## PdNi [Pmmn], (100) surface, 9.4 Å film
vdW-DF-cx results
work function φ: 4.44 eV

## tetragonal LaPt2Si2 [P4/nmm], (110) face, 6.4 Å thin film
r2SCAN results
work function φ: 3.89 eV

## cubic VFeSb, (110) face, 6.1 Å thin film
PBEsol results
remark: doubtful
work function φ: 4.44 eV

## hexagonal Ag3Cd [P6_3/mmc], (0001) face, 9.6 Å thin film
PBEsol results
work function φ: 4.67 eV

## TaMoN2 [P-3m1], (10-10) surface, 7.4 Å film
r2SCAN results
work function φ: 4.40 eV

## rhombohedral VTaC2 [R-3m], (10-10) face, 4.4 Å thin film
LDA results
work function φ: 4.36 eV

## CoAg, (11-20) surface slab, film thickness ~8 Å, {110}-oriented with respect to the parent cubic axes, Rh in place of the outermost Ag
LDA results
work function φ: 4.84 eV

## monoclinic NbWS4 [Pm], ultrathin sheet, number of layers: 1
r2SCAN results
work function φ: 6.05 eV

## RuGe2, (111) film, about 14 Å thick
LDA results
work function φ: 4.87 eV

## tetragonal WGeSi [I4mm], (110) face, 9.3 Å thin film
r2SCAN results
work function φ: 4.38 eV

## MnNi2, (110) surface slab, around 8 angstroms thick, outermost nickel swapped out for iron
PBE results
work function φ: 4.44 eV

## orthorhombic FeB [Pnma], (001) face, 7.9 Å thin film
PBEsol results
work function φ: 4.84 eV
experiment: FeB (Pnma): work function 3.6 eV

## MoGeSi [I4mm], (110) surface, 4.6 Å film
PBE results
work function φ: 4.24 eV

## VO2, (100) surface slab, with a thickness of about 11 Å
PBE results
work function φ: 5.63 eV

## monoclinic HfZrMo2C4 [C2/m], (010) face, 6.3 Å thin film
PBE results
work function φ: 3.75 eV

## rhombohedral Pt2STe [R3m], ultrathin sheet, number of layers: 1
PBE results
remark: doubtful
work function φ: 4.61 eV